DFT results

| Formula | Case | Method | Contrib. of named motion to band [%] |
|---|---|---|---|
| hydroxylated α-cristobalite SiO2(101) (single silanols, 4.9 OH/nm²) | band of the bend of OH bonded to Si (mixed with the Si-O stretch of OH bonded to Si; motion of the slab's own bonds; one mode per cell) at the reacting site before the step O-H* + RuCp2 → O-Ru(C5H5)* + CpH, 1.6 nm² cell | r2SCAN+rVV10 | 61 |